Relaxed structures from a DFT study of interstitial C near the interface of Si4O5N2 on Si(001)

They can include metastable forms and reference structures, such as a clean host or a free molecule. Learned potentials proposed many of the starting structures, and made any amorphous part.

A periodic cell (CH12N44O108Si308, charge -2), relaxed in HSE06:
473
Lattice="11.5491 11.5491 0 -11.5491 11.5491 0 -0.5436 -0.5228 28.8671" pbc="T T T"
O -0.612 7.272 0.141
O -0.654 18.825 0.183
O -8.203 11.344 0.396
O 0.38 11.332 0.355
O 3.294 11.293 0.368
O 0.262 22.791 0.448
Si -1.262 11.406 0.55
Si -2.12 3.789 0.553
O 5.172 6.021 0.579
Si 10.208 11.402 0.588
Si -2.283 15.368 0.565
O 5.089 17.595 0.639
Si 4.529 7.5 0.684
Si -7.012 7.569 0.713
Si 4.937 11.243 0.66
Si -6.597 11.261 0.666
Si -6.594 14.834 0.691
Si 2.211 15.133 0.688
Si -9.757 11.883 0.818
Si 5.213 14.865 0.854
Si -2.039 7.426 1.004
Si -2.1 18.987 1.018
Si 2.235 7.351 1.097
Si 2.244 19.266 1.115
Si 1.836 11.292 1.163
C 1.755 3.618 1.586
O 5.519 8.064 1.849
Si -2.014 13.333 1.839
O -5.984 8.078 1.874
Si 9.556 13.332 1.89
Si -1.994 9.553 1.99
Si 9.514 9.555 2.02
Si -6.181 16.718 2.005
Si 1.801 17.13 2.045
Si -6.149 13.073 2.107
Si 5.449 16.814 2.074
Si -2.134 5.488 2.218
Si 5.475 13.02 2.151
Si 1.833 13.356 2.244
Si -2.198 17.044 2.229
Si 1.738 5.294 2.251
Si 5.511 9.642 2.317
Si -9.74 9.726 2.274
Si -6.023 9.669 2.327
Si 1.802 9.303 2.369
Si 1.729 2.016 2.462
Si -4.034 13.293 3.248
Si 7.569 13.267 3.292
Si -4.139 5.595 3.405
Si -3.938 9.639 3.411
Si 7.585 9.616 3.429
Si -0.206 13.406 3.422
Si -4.221 17.106 3.392
Si -0.159 17.107 3.43
Si -0.198 5.572 3.548
Si -0.208 9.432 3.539
Si 3.631 17.121 3.545
Si -0.169 21.015 3.494
Si -0.279 1.795 3.569
Si 3.644 5.571 3.584
Si 3.685 13.274 3.647
Si -7.921 9.582 3.716
Si -7.883 13.255 3.692
Si 3.656 9.538 3.752
Si -4.05 7.597 4.716
Si 7.464 7.566 4.71
Si -0.195 11.441 4.786
Si -3.994 11.494 4.809
Si 7.563 11.466 4.838
Si -4.072 15.19 4.751
Si 7.484 15.2 4.753
Si -0.2 19.062 4.794
Si -0.234 3.688 4.94
Si -0.229 7.51 4.888
Si 3.699 7.515 4.93
Si 11.31 11.384 4.864
Si 3.684 15.236 4.933
Si -0.183 15.254 4.864
Si 3.679 19.092 4.873
Si 3.623 11.435 5.05
Si -7.836 15.222 4.96
Si -7.902 11.421 5.084
Si -2.154 19.068 6.123
Si -2.179 3.699 6.226
Si -2.174 7.544 6.187
Si 1.724 7.532 6.221
Si -5.924 7.553 6.181
Si 5.638 7.552 6.224
Si -5.895 11.41 6.244
Si -2.094 11.449 6.183
Si 5.637 11.415 6.229
Si 9.434 11.409 6.246
Si -2.148 15.246 6.166
Si 1.73 15.231 6.245
Si 5.63 15.223 6.228
Si 1.719 19.083 6.184
Si 1.733 3.677 6.256
Si -9.891 11.423 6.27
Si 1.654 11.432 6.259
Si -5.906 15.215 6.256
Si 9.41 9.445 7.534
Si -2.132 9.497 7.528
Si -2.139 17.176 7.54
Si 1.7 21.016 7.545
Si 1.712 1.771 7.624
Si -2.157 5.634 7.581
Si 1.733 5.619 7.598
Si -5.93 9.469 7.565
Si 1.699 9.478 7.551
Si 5.614 9.481 7.575
Si -5.925 13.302 7.613
Si -2.105 13.339 7.572
Si 1.712 13.327 7.617
Si 5.612 13.31 7.597
Si 9.424 13.325 7.602
Si -5.907 17.17 7.582
Si 1.734 17.181 7.579
Si 5.634 17.18 7.559
Si -0.207 5.631 8.941
Si 3.687 5.63 8.932
Si -7.906 9.488 8.872
Si -4.024 9.492 8.933
Si -0.206 9.492 8.908
Si 3.64 9.497 8.881
Si 7.523 9.479 8.94
Si -7.879 13.295 8.928
Si 3.669 13.3 8.924
Si -0.205 17.181 8.924
Si 3.685 17.182 8.918
Si -0.206 21.026 8.904
Si -0.198 1.773 8.966
Si -4.042 5.635 8.972
Si -4.016 13.302 8.955
Si -0.196 13.326 8.96
Si 7.511 13.298 8.964
Si -4.017 17.179 8.961
Si -0.187 -0.168 10.314
Si -4.043 3.679 10.284
Si -0.184 3.692 10.3
Si -7.896 7.595 10.257
Si -4.028 7.585 10.297
Si -0.183 7.591 10.275
Si 3.65 7.598 10.261
Si 7.52 7.574 10.3
Si -7.896 11.374 10.286
Si -4.032 11.39 10.336
Si -0.182 11.389 10.317
Si 3.654 11.381 10.29
Si 7.513 11.383 10.339
Si -7.871 15.22 10.265
Si -4.028 15.228 10.279
Si -0.18 15.246 10.29
Si 3.677 15.226 10.259
Si -0.184 19.134 10.273
Si -2.122 3.644 11.616
Si 1.764 3.658 11.636
Si -2.091 7.608 11.631
Si -5.978 7.663 11.614
Si 5.569 7.66 11.617
Si -5.955 15.231 11.625
Si -2.112 15.195 11.615
Si 1.765 15.207 11.631
Si 5.587 15.232 11.632
Si 1.738 19.109 11.649
Si -2.092 19.159 11.633
Si 1.738 7.564 11.657
Si -9.794 11.375 11.683
Si -5.993 11.39 11.667
Si -2.097 11.394 11.688
Si 1.757 11.379 11.688
Si 5.556 11.387 11.673
Si 9.45 11.394 11.689
Si -2.07 5.615 12.836
Si -6.015 5.695 12.843
Si 5.53 5.692 12.838
Si -2.067 17.165 12.836
Si 1.753 5.589 12.96
Si -5.988 13.311 13.015
Si 5.558 13.308 13.02
Si 1.756 17.138 12.953
Si -2.111 1.764 13.054
Si 1.742 1.755 13.053
Si -9.756 9.46 13.074
Si -5.939 9.525 13.111
Si -2.101 9.494 13.075
Si 1.799 9.464 13.083
Si 5.61 9.523 13.119
Si 9.442 9.495 13.08
Si -2.103 13.314 13.052
Si 1.745 13.306 13.055
Si -4.036 5.776 14.029
Si -4.039 17.331 14.02
Si -0.217 5.444 14.242
Si -0.209 16.992 14.238
Si 3.694 5.671 14.302
Si 3.692 17.221 14.299
Si -0.188 1.716 14.43
Si -0.155 9.424 14.4
Si -4.066 13.28 14.37
Si -0.183 13.26 14.435
Si 7.477 13.276 14.379
Si -7.879 13.363 14.427
Si 3.669 13.362 14.434
Si -0.157 20.971 14.398
Si -7.846 9.454 14.515
Si 3.709 9.459 14.53
Si -3.993 9.622 14.505
Si 7.552 9.627 14.519
Si -4.223 3.864 15.275
Si -4.218 15.42 15.265
Si -0.124 7.366 15.525
Si -0.122 18.911 15.521
Si -4.017 7.544 15.577
Si 7.532 7.541 15.578
Si 3.608 3.809 15.737
Si 3.605 15.36 15.737
Si -0.271 3.621 15.82
Si -11.742 11.324 15.798
Si -0.184 11.319 15.809
Si -7.824 11.444 15.796
Si 3.732 11.453 15.816
Si -0.257 15.17 15.818
Si -7.81 7.468 15.859
Si 3.744 7.467 15.865
Si -3.92 11.534 16.035
Si 7.616 11.542 16.059
Si -2.488 3.865 16.738
Si -2.471 15.419 16.718
Si -2.064 7.08 16.768
Si -5.923 15.995 16.781
Si 5.618 15.997 16.781
Si -2.062 18.621 16.761
Si -5.764 6.797 16.935
Si 5.791 6.794 16.945
Si 1.695 6.879 16.912
Si 1.694 18.422 16.911
Si 1.695 4.378 17.04
Si -9.809 11.744 17
Si 1.747 11.746 17.019
H -9.821 13.244 16.997
H 1.725 13.245 17.011
Si 1.703 15.921 17.056
Si -5.966 11.501 17.265
Si 5.573 11.519 17.314
N -2.264 5.429 17.408
N -2.251 16.973 17.415
Si -1.87 11.513 17.474
Si 9.678 11.522 17.472
O -3.237 14.294 17.715
O -3.258 2.761 17.762
O 1.401 7.845 18.216
O -6.167 10.117 18.184
O 5.355 10.124 18.211
O 1.393 19.382 18.217
N -5.898 12.905 18.35
O -5.487 15.496 18.321
O 6.032 15.504 18.327
N -1.789 7.633 18.406
O -2.084 10.231 18.446
O 9.482 10.233 18.436
N 5.644 12.902 18.43
N -1.785 19.185 18.392
O -1.316 1.117 18.546
O 1.963 3.716 18.524
O -5.257 6.977 18.49
O 6.305 6.972 18.499
O -1.308 12.662 18.539
Si -4.632 14.135 18.548
O 1.982 15.263 18.544
Si 6.895 14.156 18.597
Si -1.858 6.009 18.944
Si -1.843 17.566 18.946
Si -9.703 11.502 19.331
O -0.425 5.449 19.449
Si -2.164 8.939 19.414
Si 1.848 11.507 19.355
Si -2.156 20.49 19.399
O -8.114 8.675 19.537
Si -7.108 9.952 19.52
N -7.982 11.453 19.548
O -0.413 17.016 19.469
O 3.424 8.678 19.576
Si 4.431 9.953 19.559
N 3.561 11.456 19.617
Si 1.816 8.378 19.677
Si -7.003 12.88 19.706
Si 1.831 19.925 19.667
Si 4.54 12.879 19.796
N 1.048 1.489 19.933
Si -4.413 7.061 19.876
N 1.048 13.046 19.945
Si -4.397 18.627 19.882
Si -0.675 1.311 20.045
Si 1.92 3.043 20
N -3.747 8.661 20.014
N 7.807 8.685 19.998
N -10.342 9.991 20.027
N 1.192 9.995 20.036
Si -0.677 12.873 20.039
O -4.103 13.822 20.034
Si 1.926 14.598 20.026
N -3.075 5.919 20.117
O 7.4 13.885 20.1
N -3.046 17.5 20.134
N -8.057 14.071 20.504
N 3.483 14.079 20.575
O 1.357 7.105 20.66
O -1.168 9.035 20.742
O 1.382 18.661 20.667
O -1.155 20.564 20.722
Si 0.438 5.71 20.803
O -6.132 9.722 20.786
O 5.426 9.722 20.809
O -3.963 11.229 20.829
O 7.561 11.27 20.792
Si 0.457 17.272 20.819
O -1.387 2.469 20.933
O 1.321 4.3 20.945
H -5.42 6.839 20.916
H 6.154 6.856 20.93
O -0.93 11.541 20.905
O 10.633 11.522 20.903
O -1.391 14.04 20.916
O 1.331 15.859 20.963
Si -4.533 9.735 21.072
Si 7.031 9.764 21.06
Si -0.089 10.195 21.17
N -6.164 12.7 21.232
Si -4.485 12.727 21.183
Si 7.053 12.753 21.228
Si -0.079 21.721 21.161
N 5.373 12.724 21.339
Si -2.545 5.649 21.727
Si -2.512 17.231 21.744
N -0.814 5.906 22.002
H -8.641 12.054 21.996
Si -7.644 13.127 21.98
N -0.774 17.461 22.04
H 2.914 12.073 22.089
Si 3.888 13.167 22.08
O -2.897 4.152 22.218
O -2.893 15.732 22.212
Si -2.281 2.665 22.299
Si -2.302 14.236 22.269
O -3.581 13.24 22.418
O -3.482 6.688 22.543
O 7.993 13.213 22.455
O -4.257 9.253 22.602
O 7.355 9.303 22.587
O -10.992 10.309 22.648
O -3.439 18.28 22.557
O 0.564 10.38 22.651
Si -4.336 7.805 23.33
Si 7.249 7.86 23.322
O -5.921 7.423 23.391
O 5.657 7.512 23.358
O -7.483 13.511 23.539
O -1.392 2.443 23.615
O 3.969 13.596 23.649
O -1.425 13.999 23.593
H 1.195 4.766 23.699
Si -0.608 6.223 23.689
Si -0.566 17.751 23.736
H 1.27 16.308 23.758
O -0.778 7.802 24.046
Si -10.522 10.862 24.131
O -0.745 19.328 24.107
N 0.853 5.547 24.242
Si 1.007 10.907 24.151
O 3.251 8.139 24.325
O -9.005 11.444 24.261
H -4.39 15.942 24.319
N 0.871 17.034 24.335
H -4.473 4.381 24.354
O -1.912 5.575 24.42
O -8.313 8.076 24.371
O 2.502 11.523 24.367
O -1.888 17.121 24.444
O 0.066 0.527 24.555
O 0.031 12.108 24.588
Si -6.833 7.506 24.728
Si 4.728 7.557 24.684
Si -7.925 12.539 24.805
N -3.72 7.751 24.925
Si 3.59 12.603 24.928
N -3.707 19.343 24.924
Si -1.003 1.658 24.981
Si -1.07 13.219 24.962
N 0.881 9.503 25.111
N -4.396 16.556 25.118
N 0.9 21.037 25.136
N -4.429 4.958 25.18
Si -3.156 6.093 25.321
O 4.65 6.059 25.32
Si -0.639 8.769 25.349
Si -3.139 17.686 25.309
O -6.925 6.021 25.405
O -6.646 11.77 25.422
O 4.903 11.812 25.443
Si -0.625 20.323 25.394
Si 2.211 8.533 25.529
O -1.755 9.922 25.482
O 9.802 9.92 25.533
Si -9.34 8.499 25.576
O -2.329 12.47 25.645
O 9.276 12.471 25.671
Si 1.359 5.587 25.893
N -6.165 8.61 25.86
N 5.378 8.63 25.859
O -8.521 13.564 25.874
O -0.402 2.743 25.992
N -4.275 10.554 26.049
N 7.27 10.577 26.041
O -0.512 14.318 25.993
Si 1.354 17.1 25.999
Si -4.485 8.832 26.056
Si 7.059 8.858 26.057
O 3.058 13.531 26.136
Si -5.769 16.722 26.111
O 2.527 4.511 26.159
Si -5.789 5.147 26.199
O 1.83 7.105 26.181
O 1.82 18.624 26.246
Si -2.651 11.018 26.291
Si 8.901 11.034 26.319
O 2.489 16.025 26.418
O 2.962 9.41 26.643
O -0.642 7.891 26.695
O -8.576 9.378 26.677
Si -5.634 11.458 26.676
Si 5.916 11.466 26.685
N -6.395 15.237 26.672
Si -8.09 14.871 26.757
N 5.129 15.23 26.833
O -0.623 19.459 26.751
N -2.649 6.145 26.935
N -2.662 17.742 26.933
N 0.054 5.252 26.965
Si 3.43 14.852 27.041
N -0.003 16.796 27.024
Si -7.09 9.097 27.219
Si 4.435 9.098 27.208
O 6.451 12.846 27.334
O -5.109 12.856 27.296
Si -0.155 3.566 27.392
O -5.217 6.023 27.449
Si -1.051 6.481 27.407
Si -0.41 15.158 27.369
O -5.237 17.597 27.381
Si -1.078 18.066 27.451
O -4.058 8.37 27.555
O 7.457 8.392 27.563
N -6.431 10.526 27.914
N 5.088 10.531 27.913
O -2.331 11.013 27.88
O 9.122 11.031 27.92
Si -5.544 14.31 27.923
Si -3.914 18.354 27.943
Si -3.878 6.788 27.955
Si 6.13 14.316 27.97
O -1.479 3.458 28.337
O -7.18 7.884 28.259
O 4.286 7.898 28.26
O 0.701 14.413 28.259
O -1.726 15.102 28.271
N -8.428 14.497 28.38
O -4.005 3.384 28.46
O -10.386 12.555 28.485
O -4.193 14.959 28.543
H 1.221 7.114 28.596
H 1.231 18.813 28.585
Si 1.457 2.596 28.749
N 3.205 14.54 28.747
